{"compound": "AgTeS", "space_group": "P1", "method": "OFR2", "remark": "doubtful: it includes the strain energy of another functional's geometry", "excess enthalpy over a mechanical mixture of Cc AgS2 and Cc AgTe2 [meV atom⁻¹]": 49.84}